[rev-vdW-DF2 + harmonic transition-state theory] near-surface H out-diffusion in Mo(100), H adlayer of 10.1 atoms nm⁻² (8 per cell), least tightly bound atom moving from its most stable site in the top 2.15 Å back to the most stable site on the surface, others staying on the surface, no tunneling (remark: not checked against measurements; the saddle leads to a state with another adatom moved; almost no barrier, so only a formal rate): base-10 logarithm of the rate constant in s⁻¹ at 200 °C = 13.0, base-10 logarithm of the rate constant in s⁻¹ at 300 °C = 13.1, base-10 logarithm of the rate constant in s⁻¹ at 400 °C = 13.1
[rev-vdW-DF2] dimethylaminosilane (DMAS) adsorbed on a bare Nb(110) slab, adsorbed without dissociation, 0.81/nm² (remark: the same calculation in r2SCAN+rVV10 missed its lab check; at best metastable, as a reacted form is lower in r2SCAN+rVV10): adsorption energy (negative if bound) = -2.52 eV
[HSE06 on r²SCAN geometries] interstitial silver impurity in amorphous hydrogenated carbon (a-C:H, 36% H), lowest-energy site per supercell, averaged over supercells (remark: not checked against measurements; the glass is a bond-switching model; charge or spin leaves the guest in some cells; an electronic state is unsure): (+/0) CTL above the VBM = 1.54 eV, (0/−) CTL above the VBM = 2.38 eV
[HSE] HfO2 (Pca21), Mg on Hf's site next to Ti on Hf's site, charge -1, spin 1/2, about C1 symmetry, nucleus: Ti with 7 O at 1.78 to 2.52 Å, part of the defect, 3.53 Å from the atom with the most spin (remark: transition-metal guests' couplings missed their lab check; this charge is never the stable one; the electron may be partly the host's own): isotropic HFCC of titanium-47 = 0.04 MHz, axial component of the ⁴⁷Ti hyperfine tensor, (A∥ − a_iso)/2 = -0.08 MHz
[HSE] V_Ga close to the coherent In₀.₅Ga₀.₅As/InP(001) heterointerface, In₀.₅Ga₀.₅As strained to InP, 8.1 Å from interface 1 on the In₀.₅Ga₀.₅As side, site with 4 As neighbors (remark: one site in one model; one charge is only metastable; the defect moves or rebonds away from this site; not converged with the cell's size; this method missed its lab check; includes rebonding): offset ΔQ of the potential energy minima in the configuration coordinate diagram, +3/+1 = 34.0 amu^½ Å
[r²SCAN] cubic RuSi (Pm3̄m, #221), Iᵢ defect, ground-state site, kick-out geometry with I on the Si site, I neighbors: 8 Ru and 7 Si, matrix Si shifted off-lattice, I source gas: I2 (remark: not checked against measurements; the small cell strains the interstitial, raising its energy): dissolution energy neglecting zero-point vibrations = 12.48 eV, heat of solution with zero-point correction = 12.51 eV
[r²SCAN ΔSCF on r²SCAN+rVV10 geometries] clean β-Si₃N₄(0001) surface, C atom (bonded to 3 H and C; 3.5 Å above the adsorbate-free surface's top heavy atom; one of 3 alike) of intact adsorbed Si(OEt)4, surface coverage 0.67 nm⁻² (remark: not checked against measurements; the surface is metastable, as it has a lower form; partly dissociated, with a bond stretched by over 18%): C 1s core-level shift (CLS) relative to C bonded to 3 H and C in gas-phase Si(OEt)4 = 0.39 eV, initial-state part of the C 1s shift (relative to C bonded to 3 H and C in gaseous Si(OEt)4) = 1.23 eV, final-state (screening) part of the C 1s shift (relative to C bonded to 3 H and C in gaseous Si(OEt)4) = -0.84 eV
[harmonic transition-state theory on r²SCAN+rVV10//rev-vdW-DF2] the reaction TaCp2(NH)* → TaCp2N* + H* on N-terminated ε-TaN(10-11) (remark: the same calculation in rev-vdW-DF2 missed its lab check on barriers; an adsorbate's ring lies on the surface, and has nearly left its metal): log10(k_rev/s⁻¹) at 300 °C, per site at unit coverages = -6.1
[HSE] zincblende InP, N(P)–Vac(P), in the most stable geometry along its diffusion pathway (remark: a rival form or path lies close; the same calculation in r2SCAN missed its lab check): lowest principal value of the force dipole tensor at defect charge q = -1, Fermi level at the top of the valence band (positive when it dilates the crystal) = -25.1 eV, P2 (principal elastic dipole components ordered P1 ≤ P2 ≤ P3, positive = expansive), q = -1, EF = E_VBM = -24.1 eV, highest principal component of the elastic dipole tensor, P_max (charge state -1, Fermi level at the valence band maximum, positive for expansion of the host) = -12.9 eV
[rev-vdW-DF2] bare Cu(100), ordered monolayer of the amine C6H7N (R-NH2 → RNH2*, R = phenyl) (remark: not checked against measurements; a small difference, which magnifies errors; at one density or more, not every molecule is bonded to the surface): energy change per molecule added on taking the packing density from 3.94 to 4.51 per nm² (negative if energy is released) = -0.8 eV, energy change per molecule added on taking the packing density from 4.51 to 5.26 per nm² (negative if energy is released) = -0.1 eV
[harmonic transition-state theory on r²SCAN+rVV10//rev-vdW-DF2] reaction Co(Me-amd)2* → Co(Me-amd)* + Me-amd* on Co(0001), Me-amd: N,N'-dimethylacetamidinate (remark: the same calculation in rev-vdW-DF2 missed its lab check on barriers; its magnetic state may differ from rev-vdW-DF2's; may be bound too weakly, as this method favours another spin): log10 of the forward rate constant in s⁻¹ at 200 °C = 7.6, log10 of the forward rate constant in s⁻¹ at 300 °C = 8.8, log10 of the forward rate constant in s⁻¹ at 400 °C = 9.6, log10(k_rev/s⁻¹) at 300 °C, per site at unit coverages = 4.6, log10 of the reaction probability per gas-surface collision at 300 °C = 0.0
[PBEsol on HSE06 geometries] 2H-AlN, Be(Al)–Sc(Al), charge +1, spin 1, about C1 symmetry, nucleus: Al with 4 N at 1.85 to 1.94 Å, 3.81 Å from the atom with the most spin (remark: not a gapped ground state in this method): e²qQ/h of ²⁷Al = 6.15 MHz, site spin magnetisation (Voronoi-cell integration) = 0.001 electrons
[r²SCAN+rVV10] tetragonal AlGaSb₂ (P4̄m2, #115), O(Sb) defect, chemically ordered alloy: Bader charge on O for defect charge state q = +1 = -1.71 e, Bader charge on O for defect charge state q = -1 = -1.73 e
[GGA-PBEsol] cubic Rh (Fm3̄m, #225), Hf_Rh at the 1/2⟨110⟩ edge dislocation, slip vector 1/2⟨110⟩ on (111), line sense along ⟨112⟩, one defect per 9.3 Å of dislocation length (remark: the same calculation in r2SCAN missed its lab check in other metals): binding energy to the dislocation (positive = attractive) = 0.70 eV
[r²SCAN] Hf (P63/mmc), Pd on Hf's site at the I2 stacking fault on (0001) (remark: this method missed its lab check): Δγ per 1% of sites (dilute random solution estimate) = -16.2 mJ/m²
[r²SCAN+rVV10 on rev-vdW-DF2 geometries] adsorbate-free Ti(0001) surface, ordered monolayer of the thiol C6H6S (R-SH → RS* + ½ H2, R = phenyl), molecules packed at 3.85 per nm², 2 to a cell (remark: not checked against measurements; r2SCAN+rVV10's magnetism here may be an artefact): work function of the unfunctionalized surface = 4.63 eV
[HSE06-D3(BJ)//r²SCAN+rVV10] F-Si(100) surface (2×1, 1 F on each dimer atom), etch step (*Si)2SiF2 + Cl2(g) → (*Si)SiClF2 + *SiCl (Cl2 breaking the Si-Si back bond; once the site has reacted with 1 F2), lateral cell size: 1.18 nm² (remark: not checked against measurements): adsorption energy ΔE_ads of the unreacted species (more negative = more strongly bound) = -0.22 eV, reaction energy ΔE at the best site identified (product minus isolated reactants) = -2.70 eV
[HSE06 + one-dimensional multiphonon theory] anatase TiO₂, Cu(Ti) defect, N↑ − N↓ equivalent to 2 μB at q = -1 and 1 μB at q = -2 (remark: the carrier changes its orbital on the way; the host also self-traps holes; other routes probably dominate; such values missed their lab check badly, and real capture can be far faster): direct NMP hole capture cross section, 300 K, charge state -2 = 3.6e-19 cm², direct NMP hole capture cross section, 150 K, charge state -2 = 3.5e-19 cm², direct NMP hole capture cross section, 450 K, charge state -2 = 4.2e-19 cm², hole capture coefficient Cp at 300 K by direct multiphonon capture, initial charge state -2 = 3.5e-12 cm³/s, Ea of the hole-capture cross-section σp(T) around 300 K (initial charge state q = -2) = 0.01 eV
[LAK on r²SCAN geometries] amorphous Ga2O3, O atom (bonded to 3 Ga at 1.86 to 1.90 Å) (the 2nd highest in coupling of 4 such), defect-free, quenched sample 7 (remark: such values missed their lab check; a learned potential made the glass): ¹⁷O quadrupole coupling C_Q (eQV_zz/h) = 5.67 MHz
[RPBE//rev-vdW-DF2] SiH₃CH₃(a) → SiH₂CH₃(a) + H(a) on Si-terminated t-MoSi₂(112) predosed to a coverage of 6.5 Br atoms/nm², periodic surface cell of 1.24 square nanometres (remark: the surface itself rearranges; the layer rearranges into a higher form than its reference, and a lower one may exist; the layer has a lower arrangement that the search missed): reverse activation energy relative to the separately adsorbed products = 1.29 eV
[r²SCAN] 4H-SiC, O(C)–Sc(Si), hk pair with h on the C sublattice and k on the Si sublattice, net magnetic moment 1 μB when the charge is 0 and 0 μB when it is -1 (remark: such energies were too low in their lab check): vertical photoionization energy for electron emission from charge state -1 = 0.93 eV, Eem^vert (h⁺ capture, initial q = -1) = 1.67 eV
[HSE] tetragonal ZrSiO₄ (I4₁/amd, #141), Nb(Zr) defect, using elemental reference phases for the atomic chemical potentials (remark: a hybrid suits this metal reservoir poorly; not checked against measurements): E_form (EF at midgap) = 3.12 eV, most stable charge state with the Fermi level at midgap = 1 e, defect formation energy at the valence band maximum (q = +1) = -0.11 eV, defect formation energy at the valence band maximum (q = 0) = 3.65 eV
[r²SCAN ΔSCF on r²SCAN+rVV10 geometries] Si0.5Ge0.5(100), with OH on each dimer's Si and H on its Ge, on alternate sides of the row, O atom (in C5H2F6O2; bonded to H and C; donating an H bond to O) of reacted hexafluoroacetylacetone (enol) (inserted into a surface Ge-Si bond), coverage 0.82 per nm² (remark: its lab check passed, but had no case like this; one random arrangement of the alloy; other products may be lower): O 1s binding energy (referenced to the vacuum level of the adsorbate-free surface, calibrated to one measured line) = 537.82 eV
[HSE06 ΔSCF on r²SCAN geometries] amorphous Ga-Zn-O with Ga:Zn = 1:2, O atom (neighbours Ga at 1.80 Å (which has 4 O), Ga at 1.89 Å (4 O), Zn at 1.98 Å (4 O)), quenched sample no. 3, free of defects (remark: not checked against measurements; a learned potential made the glass): XPS chemical shift ΔEb of the O 1s level relative to its mean in the defect-free film = 0.05 eV
[rev-vdW-DF2 with HSE06 band edges] monoclinic As₂Se₃ (C2/m, #12), Pdᵢ defect, using elemental reference phases for the atomic chemical potentials (remark: a lower state may be missing; not checked against measurements): E_form (EF at midgap) = 0.59 eV, most stable charge state with the Fermi level at midgap = 1 e
[GGA-PBEsol] anatase-phase TiO₂ in which 1 Gd and 1 Ta replace Ti atoms in a cell of 16 formula units, most stable configuration found, fully relaxed cell, P1 symmetry (remark: not checked against measurements): softest optical mode frequency at Γ (48 atoms per cell, LO-TO splitting not included) = 53 cm-1, max. optical phonon freq. at Γ (48-atom cell, no NAC) = 864 cm-1
[r²SCAN+rVV10] one Ga atom on free-standing monolayer 1H-MoSe2 with O in place of one Se of the upper face, where it lands from above, in a periodic sheet of 81 atoms (remark: the spin state depends on the k-mesh): E_HOMO vs. vacuum level on the side with the atom = -4.06 eV, lowest unoccupied level relative to vacuum on the atom side = -3.96 eV
[r²SCAN] wurtzite GaN, Mg(Ga)–Vac(Ga), N↑ − N↓ equivalent to 2 μB at q = +2 and 1 μB at q = +1 (remark: the same atoms are lower as another defect; one charge would lose its carrier to a band; from an extrapolated curve; such values missed their lab check): energy released on relaxing charge state +2 from the equilibrium geometry of charge state +1 to its own = 0.48 eV, S (q = +2, from the q = +1 geometry) = 12
[r²SCAN+rVV10 on rescaled r²SCAN geometries] HfB2 (P6/mmm), F migration by the interstitial mechanism (remark: not checked against measurements): Em (3D diffusion, without ZPE) = 2.16 eV, 3D diffusion barrier with r2SCAN zero-point correction = 2.13 eV
[HSE] V_P near the interface of HfO₂ with the In-terminated (001) face of InP, 2.0 Å into the InP from interface 2, the lower cation-terminated (001) face of InP against HfO2, at a site bonded to 4 In (remark: one site in one model; this method missed its lab check): effective Hubbard correlation energy U of the defect at charge +2 = -0.37 eV
[HSE06 on r²SCAN geometries] non-crystalline In–Ga–Zn oxide with [In]:[Ga]:[Zn] = 1:4:1, Ga atom (bonded to 4 O; 3.11 Å from the defect) at interstitial H (charge -1; as H on metal; nearest metals Ga at 1.6 Å, Ga at 1.6 Å, Ga at 2.5 Å, Ga at 3.1 Å and Ga at 3.3 Å) (remark: such values missed their lab check; a learned potential made the glass; usually not the lowest form at this charge; includes a lasting rearrangement of the glass): C_Q(⁷¹Ga) = -26.2 MHz
[r²SCAN+rVV10] amorphous InGaZnO₄ surface model (OH coverage = 6.9 nm⁻²), band of the O-H stretch of OH bonded to Ga (one mode per cell) at the reacting site after the step O-SiH2(NHtBu)* + H2O → O-SiH2(OH)* + tBuNH2 (earlier: SiH2(NHtBu)2 binds at O-H and loses NHtBu as tBuNH2), slab model with a cell area of 1.2 nm² (remark: one small patch, and a learned potential made the glass; the product may have lower forms): average bond length for the stretching mode = 0.963 angstrom, bond-projected interatomic force constant in Cartesian coordinates = 49.8 eV/Å²